[PBEsol+DMFT] TiTaMnIr (F-43m): largest lasting moment of a d shell in the paramagnet = 0.737 μB, largest instantaneous moment of a d shell = 1.981 μB, mass enhancement of the quasiparticles = 1.464
[PBEsol+DMFT] titanium monosilicide (P4/mmm): largest lasting moment of a d shell in the paramagnet = 0.097 μB, largest instantaneous moment of a d shell = 1.614 μB, mass enhancement of the quasiparticles = 1.132
[PBEsol+DMFT] TaAgPd (Ama2): largest lasting moment of a d shell in the paramagnet = 0.013 μB, largest instantaneous moment of a d shell = 0.796 μB, mass enhancement of the quasiparticles = 1.008
[PBEsol+DMFT] MnCo2Sn3 (Cmmm), +2% biaxial strain in the (100) plane, other dimensions held: largest lasting moment of a d shell in the paramagnet = 3.087 μB, largest instantaneous moment of a d shell = 3.315 μB